Computed values

ordered Ge$_{0.5}$Si$_{0.5}$ [R-3m] was studied in PBEsol, with HSE06's band energies, where its weighted hole mobility, the mobility times the density-of-states mass to the power 3/2 equals 420 cm²/(V s) and its hole mobility in the basal plane, where the crystal is tetragonal, trigonal or hexagonal equals 1500 cm²/(V s).
Within r2SCAN+rVV10, Bi2 Cs7 Nb1 Sb2 [Pmn2$_{1}$] is found to have a formation energy of -0.51 eV per atom.